Simulation summary

compound  system  functional  remark  interatomic distance between bonded C and H atoms [angstrom]  d(C–C) [angstrom]  z − z(top heavy atom of the adsorbate-free surface) [angstrom]
α-cristobalite SiO2(101) with 4.9 single silanols per nm²  C atom (in C5H14OSbSeSi; bonded to 3 H and C) of the adsorbed product of the step O-Sb(OEt)2* + Se(SiMe3)2 → O-Sb(OEt)(Se(SiMe3))* + SiMe3(OEt) (earlier: Sb(OEt)3 binds at O-H and loses OEt as EtOH), coverage 0.61 per nm²  r2SCAN+rVV10  the product may have lower forms  1.09  1.51  1.5